{"compound": "Ca2LiIn3Al4", "space_group": "P-4m2", "method": "MACE-MPA-0 (machine-learned potential)", "C44 [GPa]": 8.30, "Voigt-Reuss-Hill Poisson ratio ν_VRH": 0.353, "polycrystalline longitudinal elastic wave velocity vl [km/s]": 3.994, "polycrystalline transverse sound velocity [km/s]": 1.902, "Debye temperature from elastic constants [K]": 222.0}
{"compound": "PtPbH6", "space_group": "R-3m", "method": "PET-OMat-S (machine-learned potential)", "C44 [GPa]": 16.71, "Voigt-Reuss-Hill Poisson ratio ν_VRH": 0.289, "polycrystalline longitudinal elastic wave velocity vl [km/s]": 2.810, "polycrystalline transverse sound velocity [km/s]": 1.532, "Debye temperature from elastic constants [K]": 232.2}
{"compound": "Sc3Fe2Co6Ni", "space_group": "R-3m", "method": "PET-OMat-S (machine-learned potential)", "C44 [GPa]": 43.77, "Voigt-Reuss-Hill Poisson ratio ν_VRH": 0.328, "polycrystalline longitudinal elastic wave velocity vl [km/s]": 5.327, "polycrystalline transverse sound velocity [km/s]": 2.695, "Debye temperature from elastic constants [K]": 379.2}
{"compound": "Hf2VB6", "space_group": "P6/mmm", "method": "PET-MAD-S 1.6 (machine-learned potential)", "C44 [GPa]": 220.3, "Voigt-Reuss-Hill Poisson ratio ν_VRH": 0.150, "polycrystalline longitudinal elastic wave velocity vl [km/s]": 7.316, "polycrystalline transverse sound velocity [km/s]": 4.694, "Debye temperature from elastic constants [K]": 730.7}
{"compound": "VW4Si3", "space_group": "I4/mcm", "method": "PET-OMAD-S (machine-learned potential)", "C44 [GPa]": 114.0, "Voigt-Reuss-Hill Poisson ratio ν_VRH": 0.284, "polycrystalline longitudinal elastic wave velocity vl [km/s]": 5.709, "polycrystalline transverse sound velocity [km/s]": 3.137, "Debye temperature from elastic constants [K]": 433.6}
{"compound": "Pt12In2AlGa", "space_group": "I4/mmm", "method": "SevenNet-l3i5 (machine-learned potential)", "C44 [GPa]": 63.29, "Voigt-Reuss-Hill Poisson ratio ν_VRH": 0.377, "polycrystalline longitudinal elastic wave velocity vl [km/s]": 4.072, "polycrystalline transverse sound velocity [km/s]": 1.811, "Debye temperature from elastic constants [K]": 241.8}
{"compound": "W3Ag2Ni", "space_group": "P4/mmm", "method": "PET-OMat-S (machine-learned potential)", "C44 [GPa]": 101.5, "Voigt-Reuss-Hill Poisson ratio ν_VRH": 0.389, "polycrystalline longitudinal elastic wave velocity vl [km/s]": 4.198, "polycrystalline transverse sound velocity [km/s]": 1.787, "Debye temperature from elastic constants [K]": 241.4}
{"compound": "Ti8NiZn3", "space_group": "P4/mmm", "method": "PET-OMat-S (machine-learned potential)", "C44 [GPa]": 90.57, "Voigt-Reuss-Hill Poisson ratio ν_VRH": 0.299, "polycrystalline longitudinal elastic wave velocity vl [km/s]": 5.664, "polycrystalline transverse sound velocity [km/s]": 3.031, "Debye temperature from elastic constants [K]": 400.9}
{"compound": "Sr2NiAu", "space_group": "P63/mmc", "method": "MACE-MPA-0 (machine-learned potential)", "C44 [GPa]": 7.07, "Voigt-Reuss-Hill Poisson ratio ν_VRH": 0.305, "polycrystalline longitudinal elastic wave velocity vl [km/s]": 2.731, "polycrystalline transverse sound velocity [km/s]": 1.446, "Debye temperature from elastic constants [K]": 150.6}
{"compound": "Pb2BiI", "space_group": "R-3m", "method": "r²SCAN", "C44 [GPa]": 21.51, "Voigt-Reuss-Hill Poisson ratio ν_VRH": 0.280, "polycrystalline longitudinal elastic wave velocity vl [km/s]": 2.525, "polycrystalline transverse sound velocity [km/s]": 1.396, "Debye temperature from elastic constants [K]": 138.1}
{"compound": "MnZn2", "space_group": "P4/mmm", "method": "PET-OMat-S (machine-learned potential)", "remark": "not the ground state", "C44 [GPa]": 49.32, "Voigt-Reuss-Hill Poisson ratio ν_VRH": 0.298, "polycrystalline longitudinal elastic wave velocity vl [km/s]": 4.126, "polycrystalline transverse sound velocity [km/s]": 2.212, "Debye temperature from elastic constants [K]": 285.1}
{"compound": "Rh3Ni2Cu", "space_group": "P3m1", "method": "PET-OMat-S (machine-learned potential)", "C44 [GPa]": 64.36, "Voigt-Reuss-Hill Poisson ratio ν_VRH": 0.318, "polycrystalline longitudinal elastic wave velocity vl [km/s]": 5.458, "polycrystalline transverse sound velocity [km/s]": 2.821, "Debye temperature from elastic constants [K]": 401.3}
{"compound": "Ta5Co4Mo", "space_group": "P4/mmm", "method": "PET-OMat-S (machine-learned potential)", "C44 [GPa]": 66.95, "Voigt-Reuss-Hill Poisson ratio ν_VRH": 0.356, "polycrystalline longitudinal elastic wave velocity vl [km/s]": 4.596, "polycrystalline transverse sound velocity [km/s]": 2.175, "Debye temperature from elastic constants [K]": 295.2}
{"compound": "IrNiCoCu", "space_group": "P3m1", "method": "SevenNet-l3i5 (machine-learned potential)", "C44 [GPa]": 43.89, "Voigt-Reuss-Hill Poisson ratio ν_VRH": 0.365, "polycrystalline longitudinal elastic wave velocity vl [km/s]": 4.698, "polycrystalline transverse sound velocity [km/s]": 2.163, "Debye temperature from elastic constants [K]": 314.6}
{"compound": "SrCuSn", "space_group": "P6_3/mmc", "method": "PET-OMAD-S (machine-learned potential)", "C44 [GPa]": 22.55, "Voigt-Reuss-Hill Poisson ratio ν_VRH": 0.346, "polycrystalline longitudinal elastic wave velocity vl [km/s]": 3.281, "polycrystalline transverse sound velocity [km/s]": 1.591, "Debye temperature from elastic constants [K]": 179.0}
{"compound": "ScPt5P", "space_group": "P4/mmm", "method": "MACE-MPA-0 (machine-learned potential)", "C44 [GPa]": 59.18, "Voigt-Reuss-Hill Poisson ratio ν_VRH": 0.353, "polycrystalline longitudinal elastic wave velocity vl [km/s]": 4.380, "polycrystalline transverse sound velocity [km/s]": 2.086, "Debye temperature from elastic constants [K]": 278.5}
{"compound": "YbPd5Al2", "space_group": "I4/mmm", "method": "PBEsol", "C44 [GPa]": 75.57, "Voigt-Reuss-Hill Poisson ratio ν_VRH": 0.319, "polycrystalline longitudinal elastic wave velocity vl [km/s]": 4.670, "polycrystalline transverse sound velocity [km/s]": 2.406, "Debye temperature from elastic constants [K]": 322.8}
{"compound": "Nb2Rh2InSb", "space_group": "I-42d", "method": "PET-OMAD-S (machine-learned potential)", "C44 [GPa]": 64.40, "Voigt-Reuss-Hill Poisson ratio ν_VRH": 0.313, "polycrystalline longitudinal elastic wave velocity vl [km/s]": 5.159, "polycrystalline transverse sound velocity [km/s]": 2.692, "Debye temperature from elastic constants [K]": 335.3}
{"compound": "Ge6SSe4Te", "space_group": "P3m1", "method": "PET-OMat-S (machine-learned potential)", "C44 [GPa]": 26.13, "Voigt-Reuss-Hill Poisson ratio ν_VRH": 0.258, "polycrystalline longitudinal elastic wave velocity vl [km/s]": 3.373, "polycrystalline transverse sound velocity [km/s]": 1.925, "Debye temperature from elastic constants [K]": 220.2}
{"compound": "TiTa2Al2", "space_group": "P4/mbm", "system": "constrained to the TiMo2Al2 lattice", "method": "SevenNet-l3i5 (machine-learned potential)", "remark": "doubtful: it relaxed to a cell whose proportions differ from the given one's by over 8%", "C44 [GPa]": 145.3, "Voigt-Reuss-Hill Poisson ratio ν_VRH": 0.335, "polycrystalline longitudinal elastic wave velocity vl [km/s]": 5.504, "polycrystalline transverse sound velocity [km/s]": 2.744, "Debye temperature from elastic constants [K]": 368.3}
{"compound": "HgInPS", "space_group": "R3m", "method": "PET-OMat-S (machine-learned potential)", "C44 [GPa]": 21.76, "Voigt-Reuss-Hill Poisson ratio ν_VRH": 0.299, "polycrystalline longitudinal elastic wave velocity vl [km/s]": 3.789, "polycrystalline transverse sound velocity [km/s]": 2.029, "Debye temperature from elastic constants [K]": 225.8}
{"compound": "PtCo4In", "space_group": "P-6m2", "method": "MACE-MPA-0 (machine-learned potential)", "C44 [GPa]": 20.76, "Voigt-Reuss-Hill Poisson ratio ν_VRH": 0.432}
{"compound": "Hf3Co3Cu4", "space_group": "P3m1", "method": "PET-OMat-S (machine-learned potential)", "C44 [GPa]": 31.85, "Voigt-Reuss-Hill Poisson ratio ν_VRH": 0.397, "polycrystalline longitudinal elastic wave velocity vl [km/s]": 3.678, "polycrystalline transverse sound velocity [km/s]": 1.523, "Debye temperature from elastic constants [K]": 208.5}
{"compound": "Hf5Os4Co", "space_group": "P4/mmm", "method": "MACE-MPA-0 (machine-learned potential)", "C44 [GPa]": 92.76, "Voigt-Reuss-Hill Poisson ratio ν_VRH": 0.299, "polycrystalline longitudinal elastic wave velocity vl [km/s]": 4.502, "polycrystalline transverse sound velocity [km/s]": 2.410, "Debye temperature from elastic constants [K]": 312.1}
{"compound": "LiAgAlGaS4", "space_group": "I-4", "method": "PET-OMat-S (machine-learned potential)", "C44 [GPa]": 30.23, "Voigt-Reuss-Hill Poisson ratio ν_VRH": 0.318, "polycrystalline longitudinal elastic wave velocity vl [km/s]": 4.900, "polycrystalline transverse sound velocity [km/s]": 2.533, "Debye temperature from elastic constants [K]": 305.6}
{"compound": "Ag2TiWO6", "space_group": "R3", "method": "CHGNet 0.3.0+D3(BJ) (machine-learned potential)", "C44 [GPa]": 1.02, "Voigt-Reuss-Hill Poisson ratio ν_VRH": 0.451}
{"compound": "SrCoMgGa2", "space_group": "P4/mmm", "method": "MACE-MPA-0 (machine-learned potential)", "C44 [GPa]": 15.61, "Voigt-Reuss-Hill Poisson ratio ν_VRH": 0.252, "polycrystalline longitudinal elastic wave velocity vl [km/s]": 4.508, "polycrystalline transverse sound velocity [km/s]": 2.596, "Debye temperature from elastic constants [K]": 309.7}
{"compound": "Hf2MnCo3", "space_group": "R-3m", "method": "r²SCAN", "remark": "doubtful", "C44 [GPa]": 66.37, "orbital magnetic moment of the most magnetic element [μB]": 0.003, "Voigt-Reuss-Hill Poisson ratio ν_VRH": 0.292, "polycrystalline longitudinal elastic wave velocity vl [km/s]": 4.782, "polycrystalline transverse sound velocity [km/s]": 2.591, "Debye temperature from elastic constants [K]": 356.7}
{"compound": "KBrF2", "space_group": "R-3m", "method": "vdW-DF-cx", "C44 [GPa]": -1.45}
{"compound": "Y2IrCo", "space_group": "P4/mmm", "method": "PET-OMat-S (machine-learned potential)", "C44 [GPa]": 43.96, "Voigt-Reuss-Hill Poisson ratio ν_VRH": 0.317, "polycrystalline longitudinal elastic wave velocity vl [km/s]": 4.308, "polycrystalline transverse sound velocity [km/s]": 2.232, "Debye temperature from elastic constants [K]": 275.7}
{"compound": "Co2In", "space_group": "P6_3/mmc", "method": "PET-OMat-S (machine-learned potential)", "remark": "doubtful: the cell is unstable against strain in DFT", "C44 [GPa]": 12.39, "Voigt-Reuss-Hill Poisson ratio ν_VRH": 0.416, "polycrystalline longitudinal elastic wave velocity vl [km/s]": 4.230, "polycrystalline transverse sound velocity [km/s]": 1.601, "Debye temperature from elastic constants [K]": 223.7}
{"compound": "ZrVCu2Ge4", "space_group": "P4mm", "method": "PET-OMat-S (machine-learned potential)", "C44 [GPa]": 75.76, "Voigt-Reuss-Hill Poisson ratio ν_VRH": 0.282, "polycrystalline longitudinal elastic wave velocity vl [km/s]": 5.192, "polycrystalline transverse sound velocity [km/s]": 2.860, "Debye temperature from elastic constants [K]": 381.1}